Computed values

Cu3Au-type Ni3Sn, (001) biaxial strain, ε = +3%
functional: DFT-PBEsol
density of states within about 0.2 eV of the Fermi level: 0.649 states/eV per atom
mean Fermi velocity: 1.593 10⁵ m/s
energy relative to the unstrained cell: 16.48 meV/atom
mean in-plane stress, positive in tension: 6.626 GPa

CrHf2In (space group P4/mmm, no. 123)
functional: rev-vdW-DF2
density of states within about 0.2 eV of the Fermi level: 0.735 states/eV per atom
mean Fermi velocity: 3.170 10⁵ m/s

InPt2SiSr2 (space group P4mm, no. 99)
functional: HSEsol+SOC
density of states within about 0.2 eV of the Fermi level: 0.572 states/eV per atom

Ru2Ti (space group Fd-3m, no. 227)
functional: MS1
density of states within about 0.2 eV of the Fermi level: 1.159 states/eV per atom

MgTi2Sn (space group P4/mmm), on the lattice of MgSc2Sn
functional: DFT-r2SCAN
remark: doubtful: the run may have ended in a false, metastable or unconverged electronic or spin state
density of states within about 0.2 eV of the Fermi level: 1.154 states/eV per atom
mean Fermi velocity: 2.567 10⁵ m/s
largest spin moment on one atom: 0.015 μB

C4VZr3 (space group Cmmm, no. 65), constrained to the Zr3TaC4 lattice
functional: DFT-r2SCAN
density of states within about 0.2 eV of the Fermi level: 0.349 states/eV per atom

AgCu2I4 (space group I-4, no. 82)
functional: DFT (LDA)
density of states within about 0.2 eV of the Fermi level: 0.771 states/eV per atom

BaIrO6Rh (space group P312, no. 149)
functional: DFT (LDA)
density of states within about 0.2 eV of the Fermi level: 0.666 states/eV per atom

CGe3Si4 (space group Amm2, no. 38), 3 GPa
functional: AM05
density of states within about 0.2 eV of the Fermi level: 0.078 states/eV per atom

Mg5PdAl (space group P4/mmm), on the lattice of Mg5PdIn
functional: DFT-r2SCAN
density of states within about 0.2 eV of the Fermi level: 0.325 states/eV per atom

BaCu3O4 (space group Cmmm, no. 65), [001] axis strained uniaxially by +4.5%
functional: DFT (LDA)
density of states within about 0.2 eV of the Fermi level: 0.398 states/eV per atom
largest spin moment on one atom: 0.000 μB

CaCo2PSi (space group I4mm, no. 107)
functional: optB88-vdW
density of states within about 0.2 eV of the Fermi level: 0.699 states/eV per atom

Ag3Pd3Sn2 (space group P-6m2, no. 187)
functional: DFT-r2SCAN
density of states within about 0.2 eV of the Fermi level: 0.402 states/eV per atom

Ca2NSnZn (space group P4/mmm, no. 123)
functional: DFT-HSE06
density of states within about 0.2 eV of the Fermi level: 0.225 states/eV per atom

Ag2AlY3 (space group P4/mmm, no. 123)
functional: DFT-PBEsol
density of states within about 0.2 eV of the Fermi level: 0.627 states/eV per atom
shear modulus (Hill average): 32.46 GPa
Young's modulus (Hill average): 84.78 GPa
elastic constant C11: 99.33 GPa
elastic constant C12: 57.02 GPa
elastic constant C13: 60.46 GPa

TiSeTe (space group C2/m)
functional: rVV10
density of states within about 0.2 eV of the Fermi level: 0.375 states/eV per atom

PbV5 (space group Cmmm, no. 65)
functional: DFT-r2SCAN
density of states within about 0.2 eV of the Fermi level: 0.861 states/eV per atom

CuHfPdTi (space group P4mm, no. 99)
functional: DFT-HSE06
density of states within about 0.2 eV of the Fermi level: 0.462 states/eV per atom
mean Fermi velocity: 4.385 10⁵ m/s

AuLaSi (space group P6_3mc, no. 186)
functional: AM05
density of states within about 0.2 eV of the Fermi level: 0.527 states/eV per atom

AgGeS2Se (space group C2/m, no. 12)
functional: HSE12s
density of states within about 0.2 eV of the Fermi level: 0.528 states/eV per atom

CuNiSb2Sr2 (space group P-6m2, no. 187), ε_biax = +2.4% in the (0001) plane, all other strains zero
functional: DFT (LDA)
density of states within about 0.2 eV of the Fermi level: 0.652 states/eV per atom
energy relative to the unstrained cell: 14.98 meV/atom
mean in-plane stress, positive in tension: 4.276 GPa

Hf3Te (space group Pm-3n, no. 223)
functional: DFT-PBEsol
density of states within about 0.2 eV of the Fermi level: 1.104 states/eV per atom

Ge4TaV (space group C2/m, no. 12), 5 GPa
functional: DFT-HSE06
density of states within about 0.2 eV of the Fermi level: 0.273 states/eV per atom

ordered RuGe0.5Sn0.5 (space group P4/mmm, no. 123)
functional: DFT-r2SCAN
density of states within about 0.2 eV of the Fermi level: 0.203 states/eV per atom
mean Fermi velocity: 6.410 10⁵ m/s
Drude plasma energy (mean over directions): 4.848 eV
Drude plasma energy (in the basal plane): 4.998 eV
Drude plasma energy (along c): 4.533 eV
resistivity times mean free path, ρλ (mean over directions): 18.84 10⁻¹⁶ Ω m²